O vacancy with 2 F atoms added near the interface between HfO$_2$ and GaN(0001), 0.8 Å into amorphous HfO$_2$ from interface 1 (Ga face, (0001), of GaN) by r²SCAN (remark: one site in one model; includes a wider rearrangement of the stack; not checked against measurements) → binding energy (positive if bound) relative to 2 separate atoms of interstitial F 4.2 Å into the amorphous HfO2 (Fermi level at the CBM of GaN) 1.22 eV